Calculated properties

We ran transition-state theory on optB88-vdW//r2SCAN+rVV10 on the reaction GeH4 → GeH3* + H* (with the H going to the surface's O, opening one of the surface's Si-O bonds) on amorphous SiO2 with 4.1 OH per nm² (1.45 nm² cell, gas at 10 Pa) (remark: r2SCAN+rVV10 missed its lab check on sticking probabilities; one patch of a glass that a learned potential made; the reference surface relaxed to a lower form; the slab has a lower form; with estimated vibrations) and found that its log10 of the rate constant of the reaction from the adsorbed state in s⁻¹ (250 °C) is -11.5.
When the reaction N-H* + Hf(MeCp)2Me(OMe) → N-Hf(MeCp)2(OMe)* + CH4 (Hf(MeCp)2Me(OMe) = methoxo(methyl)bis(methylcyclopentadienyl)hafnium) at a full inhibitor layer of acetylacetone (enol) (bound by Hacac + NH2* → C5H7O2* + NH3; 3.4 per nm²) on non-crystalline Si$_{3}$N$_{4}$ with 4.3 surface NH$_{2}$ and 4.3 surface NH per square nanometer (surface cell area 1.16 nm², p = 10 Pa) is calculated with transition-state theory on rev-vdW-DF2//r2SCAN+rVV10 (remark: not checked against measurements; from a constrained structure, not a true saddle; its edge-sharing tetrahedra may be unusually reactive; one patch of a glass that a learned potential made; the slab has a lower form; with estimated vibrations), the log10 of the rate constant of the reaction from the adsorbed state in s⁻¹ (250 °C) is -65.0.
We ran transition-state theory on HSE06-D3(BJ)//r2SCAN+rVV10 on the reaction Hthd → thd* + H* (by O-H scission; Hthd = 2,2,6,6-tetramethyl-3,5-heptanedione (enol)) on amorphous Al$_{2}$O$_{3}$ with 7.2 OH/nm² (surface cell area 2.22 nm², p = 10 Pa) (remark: r2SCAN+rVV10 missed its lab check on sticking probabilities; one patch of a glass that a learned potential made; the slab has a lower form; with estimated vibrations) and found that its log10 of the rate constant of the reaction from the adsorbed state in s⁻¹ (250 °C) is 4.6.